First-principles data

## reaction Ti(CH3CH(CH3)O)4(NH3)* → Ti(CH3CH(CH3)OH)(CH3CH(CH3)O)3(NH2)* on N/Ti-terminated TiN(100)
r²SCAN+rVV10//rev-vdW-DF2 results
remark: this method puts whole depositions too far uphill
reaction energy (each species adsorbed separately): 0.68 eV

## scission of surface-bound Ir(CH2CHCH2)(CO) into surface-bound Ir(CO) and CH2CHCH2 on the Al/Ir termination of IrAl(110)
RPBE//rev-vdW-DF2 results
remark: this method puts whole depositions too far uphill
reaction energy (each species adsorbed separately): 0.49 eV

## decomposition of surface-bound CO into carbon and O adatoms on Mo(110)
optB88-vdW//rev-vdW-DF2 results
remark: not checked against measurements
reaction energy (each species adsorbed separately): -1.71 eV

## clean Si(001)-(2×1) under −1.5% biaxial strain, reaction Pb (adatom) + Si (top layer) → Pb (top layer) + Si (adatom) (an adatom's exchange into the top layer), 2.29 nm² cell
RPBE//r²SCAN+rVV10 results
remark: not checked against measurements
reaction energy: 0.43 eV

## C2H5* fragmentation step giving CH3* + CH2* on an Ru(10-11) slab
RPBE//rev-vdW-DF2 results
remark: not checked against measurements
reaction energy (each species adsorbed separately): -0.31 eV

## the reaction MoNF2* + H* → MoNF* + HF* on Mo/N-terminated β-Mo2N(001)
optB88-vdW//rev-vdW-DF2 results
remark: this method puts whole depositions too far uphill
reaction energy (each species adsorbed separately): 1.46 eV

## reaction SiCH3* → CH3* + Si* on Si-terminated tetragonal WSi2(112)
optB88-vdW//rev-vdW-DF2 results
remark: not checked against measurements
reaction energy (each species adsorbed separately): -0.36 eV

## adsorbed Ti(C2H5)Cl3 + adsorbed H → adsorbed TiCl3 + adsorbed C2H6 on Al-terminated Al3Ti(110)
rev-vdW-DF2 results
remark: this method puts whole depositions too far uphill
reaction energy (each species adsorbed separately): -0.17 eV

## amorphous Si3N4 with surface densities of 4.3 NH2 and 4.3 NH per nm², reaction Mo(MeCp)(CO)2(NO) → Mo(MeCp)(CO)(NO)* + CO (Mo(MeCp)(CO)2(NO) = dicarbonyl(methylcyclopentadienyl)(nitrosyl)molybdenum), 1.16 nm² cell
rev-vdW-DF2//r²SCAN+rVV10 results
remark: not checked against measurements; its edge-sharing tetrahedra may be unusually reactive; one patch of a glass that a learned potential made; the slab has a lower form
reaction energy (from the separated reactants to the adsorbed products): 0.18 eV
reaction energy (from the separated reactants to the separated products): 0.35 eV
desorption energy of the gaseous product: 0.17 eV

## the reaction MoH(Cp)* → Mo(Cp)* + H* on Si-terminated hexagonal MoSi2(10-11)
rev-vdW-DF2 results
remark: this method puts whole depositions too far uphill
reaction energy (each species adsorbed separately): 0.00 eV

## surface reaction OCHCHCO_ads → OCCHCO_ads + H_ads on single-crystal Co(0001)
r²SCAN+rVV10//rev-vdW-DF2 results
remark: not checked against measurements
reaction energy (each species adsorbed separately): -0.02 eV

## reaction SiN(CH3)2* → N(CH3)2* + Si* on Si-terminated ZrSi2(021) (axes c < a < b)
RPBE//rev-vdW-DF2 results
remark: not checked against measurements
reaction energy (each species adsorbed separately): 0.05 eV